DFT results

Calculations on Lu incorporated on the Sr sublattice in SrCuSb [P63/mmc] (doped with 25% lutetium) with LDA+SOC yield a DOS near EF (about ±0.4 eV) of 0.359 states/eV per atom.

With PBEsol, we obtain for a neutral Sc vacancy (14-fold site) in Mg5Sc3 [I4/mmm] (32-atom cell) a DOS near EF (about ±0.4 eV) of 0.882 states/eV per atom.

With HSE06, we obtain for Li incorporated on the Ti sublattice in MAX-phase Ti2AlN (1 of 16 replaced) a DOS near EF (about ±0.4 eV) of 0.299 states/eV per atom.

With r²SCAN-L, we obtain for O incorporated on the N sublattice (site 3 of 8) in TaNbN2 [P3m1] (doped with 12.5% oxygen) a DOS near EF (about ±0.4 eV) of 0.271 states/eV per atom.

With r²SCAN, we obtain for CaY2InN [P4/mmm] a DOS near EF (about ±0.4 eV) of 0.218 states/eV per atom.

Calculations on Au incorporated on the Li sublattice (next to 4 Li and 4 Ni) in Li2NiIn [F-43m] (1 of 16 replaced) with r²SCAN yield a DOS near EF (about ±0.4 eV) of 0.434 states/eV per atom.

With BEEF-vdW, we obtain for Pd5Al2 [C2/c] a DOS near EF (about ±0.4 eV) of 0.387 states/eV per atom.

With HISS, we obtain for CaPdIn5 [P4/mmm] a DOS near EF (about ±0.4 eV) of 0.282 states/eV per atom.

With PBEsol, we obtain for a neutral Te self-interstitial in Sc2TeSe [R-3m] (28-site supercell) a DOS near EF (about ±0.4 eV) of 0.598 states/eV per atom.

Calculations on a neutral H interstitial in BaCa4Zn [P4/mmm] (24-site supercell) with r²SCAN yield a DOS near EF (about ±0.4 eV) of 1.018 states/eV per atom.

With vdW-DF2, we obtain for the neutral Pd vacancy in V6PdAl [Pm-3] (32-site supercell) a DOS near EF (about ±0.4 eV) of 1.393 states/eV per atom.

With r²SCAN, we obtain for a neutral C vacancy (site 1 of 3) in Zr7C3N4 [Cm] (42-atom cell) a DOS near EF (about ±0.4 eV) of 0.259 states/eV per atom.